At the r2SCAN meta-GGA level, the (101) face of tetragonal BaCo6As4 (I4/mmm, no. 139) (d_slab = 7.4 Å) (remark: doubtful) shows an average DOS within approximately ±0.2 eV of the Fermi level of 0.576 states/eV per atom, a spin polarization around the Fermi energy of 0.17 % and a max. atomic spin moment m_s of 1.745 μ_B.

At the optPBE-vdW level, tetragonal NbPd3Zn2 (P4/mmm, no. 123) shows an average DOS within approximately ±0.2 eV of the Fermi level of 0.396 states/eV per atom.

According to BLYP, the (11-20) face of trigonal NiSnSb2 (P3m1, no. 156) (d_slab = 6.1 Å) has an average DOS within approximately ±0.2 eV of the Fermi level of 0.921 states/eV per atom.

According to DFT (PBEsol), the (11-20) face of trigonal Ti3WAl2C2 (P3m1, no. 156) (d_slab = 7.5 Å) has an average DOS within approximately ±0.2 eV of the Fermi level of 0.600 states/eV per atom.